{"formula": "C₇H₁₄NNaO₉P₂", "sg": "P-1", "xc": "r2SCAN+rVV10", "average QTAIM charge of Na [e]": 0.89, "average QTAIM charge of C [e]": 0.06, "average QTAIM charge of P [e]": 3.62, "average QTAIM charge of O [e]": -1.43, "average QTAIM charge of N [e]": -1.40, "average QTAIM charge of H [e]": 0.41}